DFT results

When a two-dimensional crystal of GeC (space group No. 194) (number of layers: 4) is calculated with rev-vdW-DF2, the electron affinity is 4.5 eV. When the (10-10) face of TaW₂ (space group No. 164) (3.9 Å thick layer) is calculated with revPBE, the work function is 4.2 eV. When a neutral Zr-site vacancy in ordered Zr₀.₇₅Ti₀.₂₅N (space group No. 221) (32-atom supercell) is calculated with PBE, the mean outward shift of the defect site's first shell of neighbours is 0.038 Å and the largest shift of a host atom is 0.120 Å. We ran HSE06 on a two-dimensional crystal of Mg₂SiSe₆S (space group No. 146) (1L nanosheet) and found that its theoretical smallest direct gap is 1.703 eV. When PtCu₆ (space group No. 12) is calculated with MEAM (force field) (remark: without LO-TO splitting), the highest zone-center phonon is 210 cm⁻¹. We ran PBE on the (010) face of TiW (space group No. 65) (6.8 Å thick layer) and found that its surface energy is 2.5 J/m². When the (100) face of Co₂HfSi₂ (space group No. 139) (5.5 Å thick layer) is calculated with PBE (remark: doubtful: it includes the strain energy of another functional's geometry), the surface energy is 2.5 J/m². We ran PBE on Ag at the Sr position in Sr₂TiSnO₆ (space group No. 87) (1 out of 8) and found that its lattice constant a is 5.653 Å, its lattice constant c is 8.095 Å, its mean distance from the doped site to its 12 nearest neighbours is 2.888 Å and its change in volume per atom is -0.332 %. We ran PBEsol on Sn substituting for Si in orthorhombic TiNiSi (space group Pnma) (1 in 8) and found that its lattice constant a is 6.149 Å, its lattice constant b is 3.679 Å, its lattice constant c is 7.007 Å, its mean distance from the doped site to its 9 nearest neighbours is 2.603 Å and its change in volume per atom is 3.228 %. We ran r2SCAN+rVV10 on the (110) face of HfCoSi (space group No. 216) (8.2 Å thick layer) and found that its magnetic moment is 0.0 μB per atom. When the (010) face of Be₂CdZnTe₃Se (space group No. 8) (6.2 Å thick layer) is calculated with HSE06@PBE, the theoretical smallest direct gap is 2.502 eV. When BaSrHf₂O₆ (space group No. 225) is calculated with PBE, the volume is 14 Å³ per atom. When PdNiAl3 (space group P3m1) is calculated with PET-OMat-S (machine-learned potential), the formation energy is -0.7 eV per atom. We ran r2SCAN on the (110) face of Hf₂CN (space group No. 123) (6.9 Å thick layer) and found that its theoretical band gap is 0.0 eV. We ran PBEsol on Cu at the Zn position in Mg₂ZnO₃ (space group No. 164) (1 out of 9) and found that its net spin moment of the cell is 1 μB and its largest spin moment on one atom is 0.617 μB. When In₂AlAsSb₂ (space group No. 8) is calculated with PBEsol, the volume is 30 Å³ per atom.